r2SCAN meta-GGA run on zircon (ZrSiO₄), H–H complex (Hᵢ–Hᵢ), in the q = 0 charge state (remark: such values missed their lab check, which had only other elements) finished: initial-state chemical shift of the zirconium 3d binding energy for one atom 2.2 Å from the centre of the defect, referenced to the perfect lattice = 0.21 eV, mean initial-state Zr 3d binding energy shift of 2 atoms at 2.8 Å from the defect centre, relative to the pristine crystal = 0.11 eV
r2SCAN meta-GGA run on HfZrO₄ in No. 7, N–F complex (N_O–F_O), polar orthorhombic structure with alternately stacked Hf and Zr (001) planes, net charge 0, occupying the O positions bonded to 2 Zr (2.04–2.16 Å) + 1 Hf (2.13 Å) and to 2 Hf (2.12–2.24 Å) + 2 Zr (2.15–2.26 Å) (remark: such values missed their lab check, which had only other elements) finished: initial-state chemical shift of the zirconium 3d binding energy for one atom 1.8 Å from the centre of the defect, referenced to the perfect lattice = -0.32 eV, initial-state chemical shift of the zirconium 3d binding energy for one atom 2.7 Å from the centre of the defect, referenced to the perfect lattice = -0.24 eV, initial-state chemical shift of the zirconium 3d binding energy for one atom 3.4 Å from the centre of the defect, referenced to the perfect lattice = 0.27 eV
r2SCAN meta-GGA run on monoclinic ZrO₂, F–Al complex (Fᵢ–Al_Zr), O site (3 × Zr, 2.05–2.16 Å), q = -2 (remark: such values missed their lab check, which had only other elements) finished: initial-state chemical shift of the zirconium 3d binding energy for one atom 2.0 Å from the centre of the defect, referenced to the perfect lattice = -0.16 eV, initial-state chemical shift of the zirconium 3d binding energy for one atom 2.1 Å from the centre of the defect, referenced to the perfect lattice = -0.26 eV, initial-state chemical shift of the zirconium 3d binding energy for one atom 3.4 Å from the centre of the defect, referenced to the perfect lattice = -0.05 eV, initial-state chemical shift of the zirconium 3d binding energy for one atom 3.9 Å from the centre of the defect, referenced to the perfect lattice = -0.27 eV